Computed values

4H-SiC, magnesium-silicon pair (Mg_{Si}–Si_{C}), 4H polytype, charge -1, spin 1/2, on the quasi-cubic site of C and the quasi-cubic site of Si, about C3v symmetry, nucleus: C with 4 Si at 1.87 to 1.90 Å, 3.26 Å from the atom with the most spin, mean of 3 alike by HSE06 → principal ¹³C hyperfine coupling constant of smallest magnitude 11.7 MHz, principal ¹³C hyperfine coupling constant of intermediate magnitude 12.0 MHz, ¹³C hyperfine tensor eigenvalue with the largest absolute value 19.9 MHz, core spin-polarisation contribution to the ¹³C Fermi contact term -2.57 MHz